DFT results

| Compound | Symmetry | System | Method | Remark | ΔEf [eV] |
|---|---|---|---|---|---|
| In4AlP2Sb3 | P1 | neutral H interstitial, 30-atom cell, from the pure elements | rev-vdW-DF2 | doubtful: it includes the strain energy of another functional's geometry | 0.82 |
| TiTa₅Al₂C₄ | P-3m1, #164 | neutral antisite tantalum on the aluminum sublattice, 48-atom cell, from the pure elements | BEEF-vdW | doubtful: it includes the strain energy of another functional's geometry | 1.39 |
| Zn6STe5 | Pm | neutral Te vacancy (site 2 of 5), 24-atom cell, from the pure elements | DFT-HSE06 | doubtful: it includes the strain energy of another functional's geometry | 3.30 |
| Cd3STe2 | Imm2 | neutral Te vacancy, 30-atom cell, from the pure elements | DFT-PBEsol | - | 2.35 |
| RbK2LaI6 | R3 | neutral La-on-K antisite (site 2 of 2), 30-atom cell, from the pure elements | MACE-MPA-0+D3(BJ) (machine-learned potential) | - | 1.33 |
| RbTlC₂O₆ | R-3, #148 | neutral hydrogen in an interstitial position, 30-atom cell, from the pure elements | r²SCAN+D4 | - | 0.11 |
| Sc3S4 | I4/mmm | neutral Sc vacancy (site 2 of 2), 35-atom cell, Sc-rich | DFT-HSE06 | doubtful: it includes the strain energy of another functional's geometry | 2.81 |
| Mg2AuAg | P4/mmm | neutral Mg-on-Au antisite, 32-atom cell, from the pure elements | DFT-HSE06 | doubtful: it includes the strain energy of another functional's geometry | 1.16 |
| CsCdZn₃As₃ | Pmm2, #25 | neutral cadmium interstitial, 32-atom cell, from the pure elements | PET-MAD-S 1.6 (machine-learned potential) | - | 1.68 |
| In₅Al₂N₂P₅ | Imm2, #44 | neutral hydrogen in an interstitial position, 28-atom cell, from the pure elements | DFT-r2SCAN | - | 1.68 |
| In2Ga5As6Sb | Cm | neutral H interstitial, 42-atom cell, from the pure elements | DFT-r2SCAN | doubtful: it includes the strain energy of another functional's geometry | 1.79 |
| WVS₂Se₂ | P1, #1 | neutral selenium vacancy (site 2 of 4), 24-atom cell, from the pure elements | HSE06+D3(BJ) | doubtful: it includes the strain energy of another functional's geometry | 3.18 |
| Mn₅FeGe₃ | P6₃/mcm, #193 | neutral iron vacancy, 36-atom cell, from the pure elements | SevenNet-l3i5 (machine-learned potential) | - | -0.22 |
| Zn-kapellasite (H₆Cu₃ZnO₆Cl₂) | - | neutral antisite zinc on the copper sublattice, 36-atom cell, from the pure elements | DFT-r2SCAN | - | -1.66 |
| GeSi3C | Cm | neutral Ge vacancy (next to 3 C and 1 Si), 40-atom cell, from the pure elements | OFR2 | doubtful: it includes the strain energy of another functional's geometry | 3.30 |
| AgAlSnSe4 | Imma | neutral Al-on-Ag antisite, 28-atom cell, from the pure elements | DFT-HSE06 | doubtful: it includes the strain energy of another functional's geometry | -0.59 |
| LaCo₂B₂ | I4/mmm, #139 | neutral lanthanum vacancy, 25-atom cell, from the pure elements | DFT-r2SCAN | - | 3.64 |
| La₅AgS₈ | I-4, #82 | neutral sulfur vacancy (site 1 of 2), 28-atom cell, from the pure elements | optB88-vdW | doubtful: it includes the strain energy of another functional's geometry | 3.41 |
| NiSn2 | Fm-3m | neutral Ni vacancy, 24-atom cell, Ni-rich | DFT-r2SCAN | - | 0.93 |
| MgZnSiO₄ | Pmc2₁, #26 | neutral antisite zinc on the magnesium sublattice, 28-atom cell, from the pure elements | r²SCAN+D3(BJ) | - | 2.94 |
| Cd5Zn3S7Te | Cm | neutral O interstitial, 32-atom cell, from the pure elements | MS1 | doubtful: it includes the strain energy of another functional's geometry | -0.38 |
| CaCu₆As₂ | P4/mmm, #123 | neutral boron in an interstitial position, 36-atom cell, from the pure elements | DFT-HSE06 | doubtful: it includes the strain energy of another functional's geometry | 2.04 |
| CsKCdSn | Amm2, #38 | neutral potassium vacancy, 32-atom cell, from the pure elements | SevenNet-l3i5 (machine-learned potential) | - | 0.62 |
| GaBAs₂ | I-42d, #122 | neutral arsenic vacancy, 64-atom cell, from the pure elements | r²SCAN+D3(BJ)-ATM | - | 3.83 |